First-principles data

We ran a hydrogen-like model (on r2SCAN's band mass) on Al_Mg in orthorhombic Mg4ZnO5 (magnesium zinc oxide) (space group Cmmm) (remark: a hydrogen-like estimate) and found that its deepest defect transition level measured from the nearer of the VBM and CBM (HSE06) is 0.03 eV and its Al donor level below the conduction band minimum (HSE06) is 0.03 eV.
When La on Mg's site in MgIn2SnAs4 (space group I-42m) is calculated with a hydrogen-like model (on r2SCAN+rVV10's band mass) (remark: a hydrogen-like estimate), the deepest defect transition level measured from the nearer of the VBM and CBM (HSE06) is 0.01 eV and the La donor level below the conduction band minimum (HSE06) is 0.01 eV.
We ran the study of a defect in HSE06 (with r2SCAN+rVV10's lattice and size correction) on H_i in triclinic CaHgMo2O8 (calcium mercury molybdenum oxide) (space group P-1) and found that its deepest defect transition level measured from the nearer of the VBM and CBM (HSE06) is 0.50 eV, its HSE06 donor ionisation energy of interstitial hydrogen (level below EC) is 0.50 eV and its H⁺ interstitial formation energy at the valence band edge with respect to gas-phase H2 (HSE06 hybrid functional) is -2.05 eV.
When Te_N in monoclinic SrCaMg4N4 (strontium calcium magnesium nitride) (space group P2_1/m) is calculated with a hydrogen-like model (on r2SCAN's band mass) (remark: a hydrogen-like estimate), the deepest defect transition level measured from the nearer of the VBM and CBM (HSE06) is 0.01 eV and the Te donor level below the conduction band minimum (HSE06) is 0.01 eV.